Computed values

tetragonal Os-Al compound Os₂Al₃ (space group I4/mmm), freestanding [110]-oriented nanowire, 0.63 nm in diameter,, wire stoichiometry Al₆Os₄, 10 atoms in the 1D unit cell | r²SCAN (remark: magnetic here, unlike the bulk, perhaps spuriously) | average bond length change upon relaxation from the ideal cut 0.2 % | maximum transverse internuclear separation d_max in the wire 5.6 Å